RuNb (Cmmm, orthorhombic) was studied in PBEsol, where its density of states within about 0.2 eV of the Fermi level equals 1.216 states/eV per atom, its mean Fermi velocity equals 4.494 10⁵ m/s and its energy relative to the P4/mmm structure equals 118.7 meV/atom.

Within HSEsol, Ti2ZrHfO8 (Cm, monoclinic) is found to have a calculated band gap of 4.95 eV.

Within PBEsol, In4Te2SeS (Fmm2, orthorhombic) (at 1 GPa) is found to have a calculated band gap of 0.00 eV.

Sn2CoFe (P6/mmm, hexagonal) was studied in PBEsol, where its volume equals 16.8 Å³ per atom.

Within PBE+D3(BJ), MgSb2O6 (magnesium antimonate) (Cmmm, orthorhombic) (remark: doubtful) is found to have a hole mass (harmonic mean over directions) of 2.184 m_e.

In the lab, unstrained BN (α-BN, graphite type, P-6m2) shows a = 2.504, c = 6.674 Å. BN (P-6m2) (-2.4% biaxial strain in the (0001) plane) was studied in rev-vdW-DF2 (remark: doubtful), where its lattice constant c equals 6.467 Å.

MoZrN2 (R-3m, rhombohedral) was studied in SevenNet-l3i5 (machine-learned potential), where its bulk modulus equals 271 GPa.

AlGa2InSb4 (Pmm2, orthorhombic) (-0.5% uniaxial deformation along [100]) was studied in PBEsol, where its energy relative to the unstrained cell equals 0.168 meV/atom and its uniaxial stress, positive in tension equals -0.363 GPa.

Within LDA, GaIn3Te2Se2 (P3m1, trigonal) ((0001) in-plane biaxial strain of +1.6%) is found to have a volume of 30.8 Å³ per atom.

GaScGeSiO7 (P1, triclinic) ((001) in-plane biaxial strain of -3%) was studied in MACE-MPA-0 (machine-learned potential), where its energy relative to the unstrained cell equals 15.45 meV/atom and its mean in-plane stress, positive in tension equals -7.178 GPa.

Within PBEsol, Al4SnZnO8 (C2/m, monoclinic) is found to have a lattice constant a of 10.09 Å, a lattice constant b of 6.019 Å, a lattice constant c of 5.810 Å, a density of 4.705 g/cm³, a mean distance to the nearest neighbour of 1.894 Å and a β of the conventional cell of 122.8 °.

Within PBEsol, GaFe3B (Pm-3m, cubic) is found to have a calculated band gap of 0.00 eV.

SnSi7C8 (P3m1, trigonal) (-3% uniaxial deformation along [0001]) was studied in HSE06@PBE, where its calculated smallest direct gap equals 3.705 eV.

Within LDA, SiSn (Pmma) (remark: doubtful: the k-mesh, or the interpolation on it, may be too coarse) is found to have a lowest optical phonon at the zone centre (negative if imaginary) of -61.36 cm⁻¹.

Within SevenNet-0 (machine-learned potential), La2ScAlO6 (P4/mmm) (at 4.5 GPa) is found to have a volume of 12.0 Å³ per atom.

Within PBE, a nanosheet of NbSSe (remark: without LO-TO splitting) is found to have a highest zone-center phonon of 358 cm⁻¹.

Within PBEsol, ScMg4Na (F-43m, cubic) (+2.4% uniaxial deformation along [111]) is found to have a density of states within about 0.2 eV of the Fermi level of 0.880 states/eV per atom, an energy relative to the unstrained cell of 3.112 meV/atom and a uniaxial stress, positive in tension of 1.637 GPa.

Within EAM (force field), Al2CuAg (Pmm2, orthorhombic) (+3% uniaxial deformation along [001]) (remark: doubtful: it relaxed to a cell whose proportions differ from the given one's by over 8%) is found to have an energy relative to the unstrained cell of 4.746 meV/atom and a uniaxial stress, positive in tension of 3.142 GPa.

Within r2SCAN, Ga3P2As (P3m1, trigonal) is found to have a volume of 21.3 Å³ per atom.

VZr2 (P-6m2, hexagonal) (same cell size and shape as Ti2V) was studied in PBEsol, where its mean distance to the nearest neighbour equals 2.605 Å and its mean distance from the Zr site to its first shell of neighbours equals 2.822 Å.

Zr2TaN3 (I4/mmm, tetragonal) (uniaxially strained by +4.5% along [100], zero transverse strain) was studied in r2SCAN (remark: doubtful), where its energy relative to the unstrained cell equals 30.01 meV/atom.

A nanosheet of GeS (germanium monosulfide) was studied in r2SCAN+rVV10, where its hole mass (harmonic mean over directions) equals 0.182 m_e.

Within PBE, CoRuMoTi3 (P4mm, tetragonal) (under biaxial strain of +1% in the (001) plane, other dimensions fixed) is found to have a density of states within about 0.2 eV of the Fermi level of 0.779 states/eV per atom, a spin polarisation near the Fermi level of -5.04 %, a largest spin moment on one atom of 0.615 μB, an energy relative to the unstrained cell of 3.306 meV/atom and a mean in-plane stress, positive in tension of 4.144 GPa.

Within PET-MAD-S 1.6 (machine-learned potential), WTaZrSi6 (P2, monoclinic) is found to have a volume of 14.6 Å³ per atom.

Within r2SCAN, YB6 (Pm-3m) is found to have a density of states within about 0.2 eV of the Fermi level of 0.117 states/eV per atom.

AlNi2PtCo4 (R-3m, rhombohedral) was studied in EAM (force field), where its shear modulus (Hill average) equals 51.17 GPa, its Young's modulus (Hill average) equals 140.5 GPa, its elastic constant C11 equals 300.3 GPa, its elastic constant C12 equals 145.5 GPa, its elastic constant C13 equals 112.0 GPa and its elastic constant C33 equals 322.4 GPa.

TiSnBa2O6 (P4/mmm, tetragonal) (same cell size and shape as Pb2SnTiO6) was studied in PBE0, where its calculated smallest direct gap equals 4.254 eV.

Within PBEsol, Cd2SeTe (P-4m2, tetragonal) is found to have a formation energy of -0.45 eV per atom.

When unstrained TiC (rock-salt, Fm-3m) is measured, the bulk modulus is 242 GPa. Within AM05, TiC (titanium carbide) (Fm-3m, cubic) (same cell size and shape as HfC) is found to have a bulk modulus of 101 GPa.

Within MACE-MPA-0 (machine-learned potential), CrFe3 (C2/m) is found to have a formation energy of 0.15 eV per atom.

Within SevenNet-l3i5 (machine-learned potential), Ca2AlTaO6 (I4/m) (-1% uniaxial strain along [100]) is found to have an energy relative to the unstrained cell of 0.793 meV/atom and a uniaxial stress, positive in tension of -2.225 GPa.

Cu10HfSr (P6/mmm, hexagonal) ((10-10) in-plane biaxial strain of -0.75%) was studied in PBEsol (remark: doubtful), where its mean in-plane stress, positive in tension equals -1.562 GPa.